Calculated properties

According to PET-OMat-S (machine-learned potential), an In atom occupying a Bi lattice site (In_{Bi}) (site 1 of 2) in La₈SnBi₄Te₃ [#166] (1 of 8 replaced) has a substitution energy of 1.39 eV.